DFT results

Na4 O5 U1 (space group I4/m) (absolute temperature 600 K) was studied in r²SCAN, where its wavenumber below which vibrational modes carry 50% of the heat current equals 59 1/cm and its wavenumber below which vibrational modes carry 90% of the heat current equals 472 1/cm. Within r²SCAN+U, CrRhGeO6 (space group P42nm) (at 600 K) is found to have a wavenumber below which vibrational modes carry 50% of the heat current of 104 1/cm and a wavenumber below which vibrational modes carry 90% of the heat current of 222 1/cm. rock-salt ScS (space group Fm-3m) (at 300 K) was studied in r²SCAN, where its wavenumber below which vibrational modes carry 50% of the heat current equals 87 1/cm and its wavenumber below which vibrational modes carry 90% of the heat current equals 124 1/cm. Within r²SCAN+rVV10, Co1 In1 S3 Ti1 (space group P2₁/m) (absolute temperature 300 K) is found to have a wavenumber below which vibrational modes carry 50% of the heat current of 76 1/cm and a wavenumber below which vibrational modes carry 90% of the heat current of 226 1/cm.